FeH (Fm-3m): theory against experiment

Bulk modulus: experiment: 99 GPa (γ, 300 K, third-order Birch-Murnaghan fit to 12-54 GPa decompression data, extrapolated to zero pressure, XRD compression) | calculated: r2SCAN 166 GPa